DFT results

triclinic Bi8Sm13Na19O40 (P1, No. 1)
functional: r²SCAN+rVV10
enthalpy of formation: -2.43 eV atom⁻¹

rhombohedral MoAl2O6 (R3, No. 146)
functional: DFT-r2SCAN
mass density: 4.42 g/cc
E_hull (compound itself excluded from the hull): 127 meV/atom
cohesive energy of the solid: 5.97 eV atom⁻¹

triclinic Cu2KCl4F (P-1, No. 2)
functional: DFT-r2SCAN
remark: the magnetic order is undecided
largest local moment: 0.64 μB
magnetization: 0.00 T
energy of the lowest non-ferromagnetic order relative to the ferromagnetic state: -5 meV per magnetic atom

LuPd2 (P41212)
functional: the learned potential PET-MAD, at its own relaxed structure and not DFT's
equilibrium volume predicted by a machine-learned interatomic potential: 18.31 Å³/atom
MLIP formation energy (MLIP-relaxed structures): -0.816 eV atom⁻¹
ΔE_MLIP vs. competing phases (all phases MLIP-relaxed): 157 meV/atom